orthorhombic AuCoTaLa [Amm2] by LAK → calculated E_g 0.00 eV
MgLa2ZrO6 [P21/c], +0.75% uniaxial strain along [100] by PBEsol → distance from Zr to its farthest first-shell neighbor 2.097 Å, mean strain normal to the load axis -0.243 %
rhombohedral HfLi8O6 [R-3], (11-20) in-plane biaxial strain of +1.2% by PBEsol → c 15.54 Å, calculated density 4.107 g/cm3, average distance from each atom to its closest neighbor 1.932 Å, smallest first-neighbour distance of oxygen 1.869 Å, distance from O to its farthest first-shell neighbor 2.436 Å, (11-20) out-of-plane strain -0.761 %
cassiterite (SnO2) by LDA → compression modulus 207 GPa [experiment: bulk modulus 218 GPa (rutile, K' fixed at 7)]
rhombohedral CuAg2O2 [R-3m] by PET-OMat-S (machine-learned potential) → polycrystalline shear modulus in the Voigt-Reuss-Hill approximation 21.89 GPa, Young's modulus (Voigt–Reuss–Hill average) 61.95 GPa, elastic stiffness coefficient c11 173.9 GPa, elastic stiffness coefficient c12 94.71 GPa, elastic stiffness coefficient c13 93.24 GPa, elastic stiffness coefficient c33 180.5 GPa
monoclinic PdPtSe4 [P21/c], (001) in-plane biaxial strain of +3% by HSE03 → calculated E_g 0.00 eV
NbAgCl6, two-dimensional crystal by PBEsol → EA 5.29 eV
monoclinic In4PO4I [C2/m], under uniaxial strain of +2% in the [100] direction by PET-OMAD-S (machine-learned potential) → V/N 19.0 Å³/atom
δ′-Al3Li [Pm-3m], [001]–[110] shear strain: +2.25% by CHGNet 0.3.0 (machine-learned potential) → lowest ω_opt(Γ) (< 0 if imaginary) 141.1 cm^-1
SnGe [F-43m] by GFN1-xTB (tight binding) → total energy with respect to the I-4m2 structure 133.6 meV/atom
orthorhombic PdNaKF4 [Fmm2] by PBEsol (remark: doubtful: it includes the strain energy of another functional's geometry) → ΔH_f -1.97 eV atom⁻¹
tetrataenite (FeNi), (001) in-plane biaxial strain of -0.5% by PBE → (001) out-of-plane strain 0.482 %
ScInN2 [R-3m], -1% biaxial strain in the (0001) plane by PBEsol → lowest ω_opt(Γ) (< 0 if imaginary) 104.7 cm^-1
cubic Pt3Fe5 [Im-3m] by PBE → V/N 13.8 Å³/atom
trigonal Bi3AlIn2 [P3m1] by SCAN (remark: doubtful) → mean density of states in a window of roughly ±0.2 eV centred on E_F 0.052 states/eV per atom
tetragonal ZrHf3S8 [P-42m] by r2SCAN → calculated E_g 1.20 eV